Simulation summary

* palmierite-type barium orthovanadate: HSE strongest infrared line in HSE06 803 cm⁻¹, strength of the strongest infrared line in HSE06 4782 km/mol per formula unit, strength per volume of all the infrared lines in HSE06 45.69 km/mol per Å³, share of the strongest infrared line in the strength of all, in HSE06 51 %, highest vibration at Γ, without the longitudinal shift, in HSE06 899 cm⁻¹